compound & space group & functional & remark & magnetic moment per atom [μ_B/atom] & expt. \\
\hline
TlSbF6 & R-3 & optB86b-vdW & - & 0.0 & - \\
SnSr$_2$Se$_3$ & #44 & r²SCAN+rVV10 & - & 0.0 & - \\
lithium lead iodide & #156 & r²SCAN+rVV10 & - & 0.0 & - \\
BaNa$_2$RbH$_5$ & #123 & r²SCAN & - & 0.0 & - \\
LiMgInF6 & P312 & r²SCAN & - & 0.0 & - \\
AlTlS$_2$ & #15 & r²SCAN & - & 0.0 & - \\
BaCaTi2O6 & No. 160 & r²SCAN & - & 0.0 & - \\
ZrTiGeSi3 & Pmma & LDA & - & 0.0 & - \\
3R-tantalum(IV) sulfide & #160 & rev-vdW-DF2 & - & 0.0 & - \\
PbGeS$_2$ & #2 & r²SCAN+rVV10 & - & 0.0 & - \\
B1 yttrium monotelluride & - & GGA-PBE & - & 0.0 & - \\
Ti2CuAl5 & P4/mmm & r²SCAN & - & 0.0 & - \\
In3Zr4N3 & R-3m & r²SCAN & - & 0.0 & - \\
Ga$_2$HgSeS$_3$ & #1 & HSE06+D3 & - & 0.0 & - \\
titanium ditelluride & #186 & r²SCAN+D4 & - & 0.0 & - \\
Ni$_5$Li$_4$O$_7$ & #164 & r²SCAN & the magnetic order is undecided & 0.0 & - \\
ScTlS$_2$ & #194 & r²SCAN+rVV10 & - & 0.0 & - \\
tricobalt boride & #62 & r²SCAN & - & 1.1 & saturation moment per atom 0.84 μB (printed per 3d atom) \\
NpYO$_4$ & #166 & r²SCAN & - & 0.0 & - \\
NaCuSe & P63/mmc & r²SCAN & - & 0.0 & - \\
ilmenite-type zinc metasilicate & #148 & r²SCAN & - & 0.0 & - \\
EuAlSiH & P3m1 & r²SCAN & the magnetic order is undecided & 1.7 & - \\
AuIrSr$_2$ & #225 & GGA-PBE & - & 0.0 & - \\
BaBr$_2$·2H$_2$O & #15 & r²SCAN & - & 0.0 & - \\
PdBa$_3$O & #148 & r²SCAN+rVV10 & - & 0.0 & - \\
La2Al3Ge4 & Cmce & r²SCAN & - & 0.0 & - \\
CaSr$_2$H$_6$ & #189 & r²SCAN & - & 0.0 & - \\
YHgP3O9 & P-6c2 & r²SCAN & - & 0.0 & - \\
V$_2$TaSbO$_{10}$ & #14 & r²SCAN+rVV10 & - & 0.0 & - \\
InScO$_3$ & #73 & r²SCAN & - & 0.0 & - \\
HoNiSb2 & P4/nmm & r²SCAN & 4f moments left out & 0.0 & - \\
rhombohedral BiI3 & R-3 & HSE06+D3 & - & 0.0 & - \\